Simulation summary

Formula & Symmetry & Case & Method & Remark & Result \\
\hline
amorphous oxide with a metal composition of In:Ga:Zn = 10:1:1 & - & O atom (bonded to 3 In and 1 Zn; 3.36 Å from the defect) at an O vacancy holding one H (charge +1; as H on metal; the missing O was bonded to 4 In; nearest metals In at 2.0 Å, In at 2.5 Å, In at 2.6 Å, In at 3.4 Å and In at 4.2 Å) & r²SCAN & not checked against measurements; a learned potential made the glass; without the cell's charged background, about 0.2 eV higher per unit of positive charge; with the core hole its sign may differ & O 1s binding energy shift in the initial-state approximation, relative to the O mean in the pristine film -0.11 eV; initial-state ΔBE(O 1s) vs. the same atom without the defect -0.08 eV \\
alpha-quartz GeO$_{2}$ & P3$_{1}$21 & Y$_{\mathrm{Ge}}$-Si$_{\mathrm{Ge}}$ complex, charge 0, spin 1/2, about C1 symmetry, nucleus: Si with 4 O at 1.58 to 1.64 Å, part of the defect, 3.66 Å from the atom with the most spin & HSE & a lower, rearranged state exists & spin density integrated over the atom's Voronoi cell 0.000 electrons \\
N interstitial at the Σ5 (210)[001] symmetric tilt GB in fcc Cu & - & N boundary coverage Γ = 1/(0.14 nm²), extension normal to the boundary at 0 K with the in-plane lattice clamped, bicrystal with 30 sites, least width 3.6 Å and 12 Å between adjacent boundaries & GGA-PBEsol & not checked against measurements; the boundary with N gave way in part first, so it may depend much on the loading steps & ideal tensile strength change vs. pristine GB -17.5 % \\
antipolar orthorhombic (Pbca) Hf0.5Zr0.5O2 with Sr on 3.12% of the cation sites and compensating vacancies on 1.56% of the O sites & - & clamped to the polar phase's (001) plane at -1% biaxial strain, in its own lowest orientation, one quasi-random Zr16Hf15SrO63 cell & r2SCAN+rVV10 & - & effective coordination number of strontium 6.3; average bond distance of Sr to its bonded neighbors 2.446 angstrom; effective coordination number of hafnium 6.7; average bond distance of Hf to its bonded neighbors 2.122 angstrom; effective coordination number of zirconium 6.7; average bond distance of Zr to its bonded neighbors 2.141 angstrom \\